{"formula": "In2Al2AsSb3", "sg": "No. 156", "case": "(11-20) surface plane, thickness t = 6.6 Å", "xc": "DFT (LDA)", "remark": "doubtful: it includes the strain energy of another functional's geometry", "surface energy [J m⁻²]": 0.6}
{"formula": "TiIrZn2", "sg": "No. 216", "case": "(1 1 0) surface plane, thickness t = 10.8 Å", "xc": "DFT-r2SCAN", "remark": "doubtful: the cell's symmetry or starting geometry may have kept it from a lower structure", "surface energy [J m⁻²]": 1.7}
{"formula": "BaZrWN4", "sg": "No. 11", "case": "(1 0 0) surface plane, thickness t = 10.9 Å", "xc": "DFT-PBEsol", "surface energy [J m⁻²]": 1.0}
{"formula": "Ga5PAs4", "sg": "No. 44", "case": "(1 0 0) surface plane, thickness t = 7.9 Å", "xc": "PBEsol+D3(BJ)", "remark": "doubtful: it includes the strain energy of another functional's geometry", "surface energy [J m⁻²]": 1.0}